Calculated properties

Task: estimate the r2SCAN result for the (010) facet of orthorhombic Y$_{6}$Rh$_{5}$Pd [Cmmm] (7.2 Å thin film).
Answer: average nearest-neighbor distance 2.890 angstrom, film thickness measured between the outermost atomic centers 5.004 angstrom and smallest interatomic separation 2.803 angstrom

Task: estimate the PBEsol+D3(BJ) result for Sb substituting for Ge in SrMg2Zn2Ge2 [R-3m] (1 in 8) (remark: doubtful: it includes the strain energy of another functional's geometry).
Answer: substitutional energy 0.3 eV

Task: estimate the LDA+SOC result for the (100) facet of tetragonal SrMnPdAs$_{2}$ [I-4m2] (4.2 Å thin film).
Answer: max. atomic spin moment m$_{s}$ 3.088 Bohr magnetons and maximum absolute local orbital moment 0.015 Bohr magnetons

Task: estimate the HSE06 result for Te substituting for Se (site 2 of 2) in a sheet of Pt2SSe3 (1 in 12).
Answer: computed max. energy gap near E$_{F}$ 1.945 eV and computed HOMO-LUMO energy gap ΔE$_{HL}$ 1.945 eV

Q: What does r2SCAN give for a neutral vacancy on the Ca sublattice (next to 9 Ca and 3 La) in rhombohedral Ca$_{3}$La$_{2}$ [R-3m] (periodic cell with 35 atoms)?
A: The DOS near E$_{F}$ (about ±0.4 eV) is 1.300 states/eV per atom.

Task: estimate the PBEsol result for orthorhombic AgNi$_{2}$GaF$_{8}$ [Cmmm].
Answer: formation enthalpy -1.8 eV/atom

Q: What does r²SCAN+rVV10 give for orthorhombic Ca$_{2}$Ni [Cmcm]?
A: The DOS near E$_{F}$ (about ±0.2 eV) is 0.698 states/eV per atom.

Q: What does PBEsol give for the (110) facet of tetragonal NaGaO$_{2}$ (sodium gallate) [I-42d] (5.5 Å thin film)?
A: The surface energy per unit area is 1.1 J/m2.

Q: What does r2SCAN give for a neutral Ni-on-Sc antisite in ScNi2P2 [I4/mmm] (25-atom cell)?
A: The mean radial displacement of the defect's first coordination shell (positive outward) is 0.009 angstrom and the maximum atomic displacement in the host lattice is 0.101 angstrom.

Task: estimate the BLYP result for SrPbSe2 [P4/mmm] (remark: doubtful: it includes the strain energy of another functional's geometry).
Answer: formation enthalpy -1.5 eV/atom

Task: estimate the r2SCAN result for tetragonal CuCd$_{2}$AlSe$_{4}$ [I-4].
Answer: formation enthalpy -0.8 eV/atom

Q: What does LDA give for the (001) surface of Y2Zr2N3 [C2/m] (5.5 Å film)?
A: The work function φ is 3.7 eV.

Q: What does r²SCAN+rVV10 give for a neutral vacancy on the Ba sublattice in monoclinic Ba$_{2}$ZnO$_{2}$Cl$_{2}$ [C2/m] (vs. pure elements, 28 atoms/cell)?
A: The formation energy E$_{f}$ is 9.7 eV.

Task: estimate the PET-OMat-S+D3(BJ) (machine-learned potential) result for substitutional P on the S site in monoclinic SnS$_{2}$ (tin disulfide) [C2/m] (substituted fraction x = 1/24).
Answer: substitutional energy 1.9 eV

Q: What does r2SCAN give for the (100) facet of tetragonal NbPd$_{4}$ [I4/m] (15.6 Å thin film)?
A: The computed electronic band gap is 0.0 eV.

Q: What does r2SCAN give for substitutional Ge on the Ga site in rhombohedral InGa$_{3}$PSb$_{3}$ [R3m] (substituted fraction x = 1/12)?
A: The length of lattice vector a is 8.607 angstrom, the unit-cell parameter c is 10.53 angstrom, the ⟨d⟩ from the doped site to its 4 NNs is 2.651 angstrom and the relative change in volume per atom is 0.770 %.

Task: estimate the PBEsol result for the (100) facet of orthorhombic Yb$_{3}$Co [Pnma] (7.1 Å thin film).
Answer: work function φ 2.7 eV

Q: What does PBEsol give for HfZrAs2S2 [Imm2] (remark: without LO-TO splitting)?
A: The highest-frequency Γ mode without LO–TO splitting is 319 cm^-1.

Task: estimate the LDA result for substitutional Sb on the Ge site in tetragonal MnGaGe [P4/nmm] (substituted fraction x = 1/8) (remark: doubtful: it includes the strain energy of another functional's geometry).
Answer: substitutional energy 0.6 eV

Q: What does HSE06 give for substitutional Pd on the Se site (site 1 of 2) in ε-indium monoselenide [P-6m2] (substituted fraction x = 1/16) (remark: doubtful: it includes the strain energy of another functional's geometry)?
A: The substitutional energy is 1.7 eV.

Task: estimate the HSE06 result for neutral antisite Ru on the Al sublattice (site 2 of 2) in rhombohedral Ba$_{2}$RuAlO$_{6}$ [R-3m] (periodic cell with 40 atoms) (remark: not the ground state).
Answer: computed HOMO-LUMO energy gap ΔE$_{HL}$ 0.922 eV, net spin magnetization integrated over the cell 11 Bohr magnetons and max. atomic spin moment m$_{s}$ 1.786 Bohr magnetons

Q: What does HISS give for the (001) facet of tetragonal Li$_{2}$Cu$_{2}$TiS$_{4}$ [I-42m] (16.8 Å thin film) (remark: doubtful: it includes the strain energy of another functional's geometry)?
A: The surface energy per unit area is 0.4 J/m2.

Task: estimate the HSE06 result for substitutional Bi on the Pb site (site 1 of 6) in orthorhombic Pb$_{6}$SSe$_{3}$Te$_{2}$ [Pmm2] (substituted fraction x = 1/24) (remark: doubtful: it includes the strain energy of another functional's geometry).
Answer: substitutional energy 1.1 eV

Task: estimate the PBEsol result for Cd substituting for Ag in AgCl [P42/mnm] (1 in 16).
Answer: length of lattice vector a 7.053 angstrom, unit-cell parameter c 4.313 angstrom, ⟨d⟩ from the doped site to its 4 NNs 2.546 angstrom and relative change in volume per atom 0.662 %

Q: What does HISS give for the (11-20) facet of rhombohedral BaThSb$_{2}$ [R-3m] (4.6 Å thin film)?
A: The computed electronic band gap is 1.7 eV.

Q: What does HSE06 give for a neutral Li interstitial in orthorhombic Rb$_{2}$KOCl [Cmcm] (periodic cell with 30 atoms)?
A: The computed max. energy gap near E$_{F}$ is 2.087 eV and the computed HOMO-LUMO energy gap ΔE$_{HL}$ is 0.000 eV.

Q: What does PBEsol give for orthorhombic Mg$_{2}$TiGeN$_{4}$ [Pmn2$_{1}$]?
A: The V/N is 12 Å3/atom.

Q: What does r2SCAN give for a slab cut parallel to the (100) plane of Ti$_{2}$Pd$_{2}$In (≈11-Å-thick layer with the outermost Pd substituted by Ag, indices in the ordered crystal's lattice basis) (remark: doubtful: the cells may be in different spin or electronic states, so their differences needn't come from the stated change)?
A: The DOS near E$_{F}$ (about ±0.2 eV) is 0.732 states/eV per atom.

Task: estimate the PET-OMat-S (machine-learned potential) result for substitutional Zn on the Pd site in tetragonal Ca$_{4}$PdAg [P4/mcc] (substituted fraction x = 1/4).
Answer: substitutional energy 1.0 eV

Task: estimate the HSE06 result for the (11-20) surface of Mg3N2 [R-3c] (5.4 Å film).
Answer: ionization potential (IP) 3.2 eV

Task: estimate the PET-OMat-S (machine-learned potential) result for the (010) surface of AgIn2SbTe2 [Cmc21] (11.8 Å film).
Answer: surface energy per unit area 0.2 J/m2

Q: What does r²SCAN+SOC give for the (010) facet of orthorhombic CaMg$_{2}$Rh [Pnma] (7.8 Å thin film)?
A: The computed electronic band gap is 0.0 eV.